gas-phase reaction SiH3OCH(CH2N(CH3)2)(CH3) → SiHOCH(CH2N(CH3)2)(CH3) + H2; PBE0-D3(BJ); magnitude of the transition state's imaginary frequency 1266 cm-1; shortest Si-H distance in the transition state (breaking bond) 1.516 Å; longest Si-H distance in the transition state (breaking bond) 1.743 Å; H-H distance in the transition state (forming bond) 1.179 Å
the gas-phase reaction SnH3(SiMe3) → SnH2 + SiHMe3; PBE0-D3(BJ); magnitude of the transition state's imaginary frequency 385 cm-1; Sn-H distance in the transition state (breaking bond) 1.868 Å; Sn-Si distance in the transition state (breaking bond) 2.641 Å; Si-H distance in the transition state (forming bond) 1.884 Å
gas-phase reaction Si(nPr)(OMe)3 + NH3 → Si(NH2)(OMe)3 + C3H8; PBE0-D3(BJ); magnitude of the transition state's imaginary frequency 1400 cm-1; N-H distance in the transition state (breaking bond) 1.331 Å; Si-C distance in the transition state (breaking bond) 2.292 Å; C-H distance in the transition state (forming bond) 1.356 Å; Si-N distance in the transition state (forming bond) 1.860 Å
the gas-phase reaction Ge(acac)2 + H2O → Ge(OH)(acac) + Hacac, acac: acetylacetonato; ωB97M-V; magnitude of the transition state's imaginary frequency 196 cm-1; O-H distance in the transition state (breaking bond) 1.389 Å; Ge-O distance in the transition state (breaking bond) 3.580 Å; O-H distance in the transition state (forming bond) 1.077 Å; Ge-O distance in the transition state (forming bond) 1.927 Å
gas-phase reaction WBr6 + H2O → WBr5(OH) + HBr; PBE0-D3(BJ); magnitude of the transition state's imaginary frequency 209 cm-1; O-H distance in the transition state (breaking bond) 1.112 Å; W-Br distance in the transition state (breaking bond) 3.619 Å; Br-H distance in the transition state (forming bond) 1.761 Å; W-O distance in the transition state (forming bond) 2.101 Å
gas-phase reaction SiH3OC(CF3)(CHC(CF3)(O)) → SiHOC(CF3)(CHC(CF3)(O)) + H2; ωB97M-V; magnitude of the transition state's imaginary frequency 1364 cm-1; shortest Si-H distance in the transition state (breaking bond) 1.498 Å; longest Si-H distance in the transition state (breaking bond) 1.694 Å; H-H distance in the transition state (forming bond) 1.203 Å
gas-phase reaction GeEtCl3 → GeHCl3 + C2H4; PBE0-D3(BJ); magnitude of the transition state's imaginary frequency 846 cm-1; C-H distance in the transition state (breaking bond) 1.806 Å; Ge-C distance in the transition state (breaking bond) 2.072 Å; Ge-H distance in the transition state (forming bond) 1.622 Å
gas-phase reaction Li(OEt) → LiH + MeCHO; PBE0-D3(BJ); magnitude of the transition state's imaginary frequency 128 cm-1; C-H distance in the transition state (breaking bond) 2.900 Å; Li-O distance in the transition state (breaking bond) 1.886 Å; Li-H distance in the transition state (forming bond) 1.642 Å
gas-phase reaction SiH3(NHEt) → SiH3(NH2) + C2H4; PBE0-D3(BJ); magnitude of the transition state's imaginary frequency 1075 cm-1; C-H distance in the transition state (breaking bond) 1.751 Å; N-C distance in the transition state (breaking bond) 1.607 Å; N-H distance in the transition state (forming bond) 1.133 Å
gas-phase reaction Mg(EtCp)2 + HF → Mg(EtCp)F + EtCpH; PBE0-D3(BJ); magnitude of the transition state's imaginary frequency 638 cm-1; F-H distance in the transition state (breaking bond) 1.141 Å; Mg-C distance in the transition state (breaking bond) 3.152 Å; C-H distance in the transition state (forming bond) 1.434 Å; Mg-F distance in the transition state (forming bond) 1.932 Å
gas-phase reaction Bi(OtBu)3 + H2O → Bi(OH)(OtBu)2 + tBuOH; PBE0-D3(BJ); magnitude of the transition state's imaginary frequency 436 cm-1; O-H distance in the transition state (breaking bond) 1.328 Å; Bi-O distance in the transition state (breaking bond) 2.281 Å; O-H distance in the transition state (forming bond) 1.106 Å; Bi-O distance in the transition state (forming bond) 2.313 Å
the gas-phase reaction SiMe3(NEt2) + HF → SiMe2F(NEt2) + CH4; PBE0-D3(BJ); magnitude of the transition state's imaginary frequency 807 cm-1; F-H distance in the transition state (breaking bond) 1.236 Å; Si-C distance in the transition state (breaking bond) 2.205 Å; C-H distance in the transition state (forming bond) 1.288 Å; Si-F distance in the transition state (forming bond) 2.109 Å
gas-phase reaction SiF3(NHMe) → SiHF3 + HN=CH2; PBE0-D3(BJ); magnitude of the transition state's imaginary frequency 806 cm-1; C-H distance in the transition state (breaking bond) 1.880 Å; Si-N distance in the transition state (breaking bond) 1.828 Å; Si-H distance in the transition state (forming bond) 1.642 Å
gas-phase reaction B(OEt)3 + H2O → B(OH)(OEt)2 + EtOH; PBE0-D3(BJ); magnitude of the transition state's imaginary frequency 1210 cm-1; O-H distance in the transition state (breaking bond) 1.214 Å; B-O distance in the transition state (breaking bond) 1.572 Å; O-H distance in the transition state (forming bond) 1.209 Å; B-O distance in the transition state (forming bond) 1.612 Å
gas-phase reaction RhCl(CO)2 + H2 → RhH(CO)2 + HCl; PBE0-D3(BJ); magnitude of the transition state's imaginary frequency 448 cm-1; H-H distance in the transition state (breaking bond) 1.916 Å; Rh-Cl distance in the transition state (breaking bond) 2.477 Å; Cl-H distance in the transition state (forming bond) 1.302 Å; Rh-H distance in the transition state (forming bond) 1.631 Å
the gas-phase reaction InH2(NMe2) → InH3 + MeN=CH2; PBE0-D3(BJ); magnitude of the transition state's imaginary frequency 758 cm-1; C-H distance in the transition state (breaking bond) 1.685 Å; In-N distance in the transition state (breaking bond) 2.292 Å; In-H distance in the transition state (forming bond) 1.904 Å